PBEsol (partly with r²SCAN force constants) + T-matrix and Boltzmann transport gives the point defect Mo_C in 4H-silicon carbide [No. 186] (4H phase, 1×10²⁰ cm⁻³ of off-center Mo_C(h) in the +2 charge state, akin to a vacancy-interstitial complex, without electron-phonon scattering, orientationally averaged) (remark: the same calculation in r2SCAN missed its lab check on dopants that give free carriers; the defect's scattering is probably a little low; from a small supercell, whose images affect the defect strongly) a lattice thermal conductivity at room temperature with defect scattering from force-constant changes only of 144 W/mK.